{"formula": "monoclinic HfGeSi4N8", "sg": "Pm", "xc": "PBE", "density ρ [g cm⁻³]": 4.690, "mean NN distance [Å]": 1.774, "lattice constant a [Å]": 7.962, "cell parameter along the b axis [Å]": 3.036, "c-axis lattice parameter [Å]": 7.994, "lattice parameter β (conventional cell) [degrees]": 119.4}
{"formula": "trigonal LiTi3Se6", "sg": "P-3m1", "case": "neutral V_Se center (site 1 of 3), 30-atom cell", "xc": "PBE+D3(BJ)", "mean radial displacement of the defect's first coordination shell (positive outward) [Å]": 0.285, "maximum host-atom displacement [Å]": 0.305}
{"formula": "trigonal ScInN2", "sg": "P3m1", "xc": "B3LYP+D3(BJ)-ATM", "calculated direct band gap [eV]": 2.851}
{"formula": "orthorhombic Al3As2Sb(010) surface", "sg": "Imm2", "case": "6.2 Å film", "xc": "revTPSS", "electron work function [eV]": 4.91}
{"formula": "trigonal PtSeTe", "sg": "P3m1", "xc": "LDA", "remark": "doubtful: it includes the strain energy of another functional's geometry", "formation energy [eV/atom]": -0.41}
{"formula": "zinc-blende gallium(III) phosphide(110) surface", "case": "9.6 Å film", "experimental value": "electron affinity = 3.45 eV (single crystal, (110) face, cleaved surface, approximate preliminary value, photoemission)", "xc": "PBE+D3", "electron affinity χ [eV]": 4.35}
{"formula": "orthorhombic Ru2NbVO8", "sg": "Immm", "xc": "PBEsol", "V/N [Å^3/atom]": 10.5}
{"formula": "corundum-type gallium(III) oxide(0001) surface", "case": "11.2 Å film", "xc": "PBEsol", "E_vac − E_VBM [eV]": 6.89}